DFT results

When an O atom (bonded to 2 In and 1 Zn; 3.39 Å from the defect) at an O vacancy (charge +2; the missing O was bonded to 3 In; nearest metals In at 2.5 Å, In at 2.5 Å, In at 2.5 Å, In at 3.3 Å and Zn at 3.4 Å) in amorphous In-Ga-Zn-O (In:Ga:Zn = 2:1:2) is calculated with r2SCAN (remark: not checked against measurements; a learned potential made the glass; includes a lasting rearrangement of the glass; without the cell's charged background, about 0.2 eV higher per unit of positive charge; with the core hole its sign may differ), the O 1s binding energy shift in the initial-state approximation, relative to the O mean in the pristine film is -0.62 eV and the initial-state chemical shift of the O 1s XPS binding energy from the same atom's defect-free value is -0.03 eV. When the reaction NH2* + BuSH → SBu* + NH3 (BuSH = butanethiol) on aminated monoclinic HfO2(001), with 3.8 bridging NH2 and 3.8 bridging OH per nm² (1.06 nm² cell) is calculated with HSE06-D3(BJ)//r2SCAN+rVV10 (remark: not checked against measurements; the slab has a lower form), the E(adsorbed products) − E(separated reactants) is -0.77 eV, the E(separated products) − E(separated reactants) is -0.25 eV, the ΔE$_{r}$ for non-interacting reactants going to non-interacting products, with the surface annealed is -0.42 eV and the gaseous product desorption energy is 0.52 eV. We ran PBE0-D3(BJ)/SMD//B3LYP-D4 on the aqueous reaction H3PO4 + [Si(OH)3(OGa(OH)3)]⁻ → [P(O)(OH)2(OGa(OH)3)]⁻ + Si(OH)4 (undissociated molecules at 1 mol/L in pure water, no explicit solvent) (remark: checked against only a few measurements) and found that its Gibbs free energy of reaction at 25 °C is -37.9 kJ/mol. When Mo(CO)6 adsorbed on clean molybdenum (110) surface (1.12 nm² cell) is calculated with transition-state theory on optB88-vdW//r2SCAN+rVV10 (remark: not checked against measurements; the adsorbed molecule has a nearly broken bond), the Arrhenius activation energy of molecular desorption at 250 °C is 4.55 eV, the log10 of the molecular desorption rate constant in s⁻¹ at 150 °C is -34.3, the log10 of the molecular desorption rate constant in s⁻¹ at 250 °C is -23.9, the log10 of the molecular desorption rate constant in s⁻¹ at 350 °C is -16.9 and the log10 of the molecular desorption rate constant in s⁻¹ at 450 °C is -11.8.